Computed values

amorphous SiCN:H with a hydrogen content of 21 at.% (simulation cell Si₄₆N₃₂C₂₆H₂₈), reaction Si-H + HBr → Si-Br + H2 of one molecule with one Si-H bond, at one 1.49 Å bond picked for a low transition state, with the attacked Si bonded to 1 H and 3 C, and the leaving H to 1 Si, in the product
functional: r2SCAN+rVV10
remark: the glass is a bond-switching model
distance of the molecule's bromine atom from the attacked silicon atom: 2.30 Å